First-principles data

Formula; Space group; Case; Theory; Remark; Result
N on Si's site with added H near the interface of pseudomorphic Si0.75Ge0.25 on Si(001); -; 3.1 Å into the Si0.75Ge0.25 from interface 1; HISS; "one site in one model; not checked against measurements"; passivation reaction energy Er (products minus reactants) using H₂ molecules as the reference, with the Fermi level halfway between the Si₀.₇₅Ge₀.₂₅ band edges -0.77 eV
amorphous HfO₂ bearing 6.7 fluorine atoms per square nanometer; -; "C atom (bonded to 3 H and C; C-C 1.53 Å) of intact adsorbed Ru(EtCp)2, coverage 0.84 per nm²"; HSE06 ΔSCF on r²SCAN+rVV10 geometries; "its lab check passed, but had no case like this; one small patch, and a learned potential made the glass; the surface is metastable, as it has a lower form"; C 1s BE (vs. E_vac of the adsorbate-free surface, one-point calibration to experiment) 290.31 eV
Zn2SnO4; P4122; Se on O's site, on the 8d site with 3 Zn + 1 Sn neighbours at a mean 2.04 Å, in the growth that favours it most, with chemical potentials relative to the elements of 0 eV for Se and -1.58 eV for O; r²SCAN with HSE06 band edges; "an unsure finite-size correction; not checked against measurements"; "defect formation energy ΔHD,q (q = +4, EF = EV) -1.83 eV; defect formation energy ΔHD,q (q = +3, EF = EV) -1.02 eV"
wurtzite AlN; P63mc; Ca on Al's site next to a vacancy of N, charge +1, spin 1/2, about Cs symmetry, nucleus: Al with 4 N at 1.85 to 1.91 Å, 2.94 Å from the atom with the most spin, mean of 2 alike; HSE06 hybrid DFT; -; "²⁷Al quadrupolar coupling constant -3.94 MHz; η_EFG 0.63; spin density integrated over the atom's Voronoi cell 0.004 electrons; local s-channel spin population (PAW-sphere projection) 0.001 electrons; net p-electron spin within the atom's projector augmented-wave sphere 0.001 electrons; d-projected spin magnetization within the atom's PAW sphere 0.001 electrons"
pristine RuAl (110) facet; -; C atom (bonded to 2 H and C, and to Ru of the surface) of intact adsorbed (2,4-dimethylpentadienyl)(ethylcyclopentadienyl)ruthenium, coverage 1.00 per nm²; r²SCAN ΔSCF on r²SCAN+rVV10 geometries; "not checked against measurements; partly dissociated, with a bond stretched by over 18%"; "core-level C 1s binding-energy shift (relative to C bonded to 2 H, C and Ru in gaseous Ru(EtCp)(dmpd), after adding the adsorbate-free surface's work function) -0.41 eV; initial-state part of the C 1s shift (relative to C bonded to 2 H, C and Ru in gaseous Ru(EtCp)(dmpd), after adding the adsorbate-free surface's work function) 1.86 eV; final-state (screening) part of the C 1s shift (relative to C bonded to 2 H, C and Ru in gaseous Ru(EtCp)(dmpd), after adding the adsorbate-free surface's work function) -2.27 eV"
germanium (Ge); -; (Sb_Ge–Hᵢ) defect complex, at the measured lattice, charge 0, atom: Ge with 1 H at 1.60 Å, 3 Ge at 2.42 Å and 1 Sb at 3.03 Å, 1.6 Å from the defect; HSE06 ΔSCF on r²SCAN geometries; "such values missed their lab check; one k-point can split like atoms by about 0.3 eV"; binding-energy shift of the Ge 2p photoemission peak from its position in the defect-free material -0.23 eV
the reactant complex of the gas-phase protolysis Ga(CH3)2(NH2) + NH3 → Ga(CH3)(NH2)2 + CH4; -; singlet; ωB97X-D3(BJ); -; "r(Ga–C) of the scissile bond 1.98 Å; Ga-C MBO (bond broken on reaction) 1.04; r(H–N) of the scissile bond 1.01 Å; H-N MBO (bond broken on reaction) 0.97; Ga–N distance (bond formed in the reaction) 2.18 Å; Mayer bond index of the Ga-N bond that the reaction creates 0.37"
gaseous Ti(SiClF2)(CH3)Cl2; -; -; ωB97X-D3(BJ); -; μ 3.49 D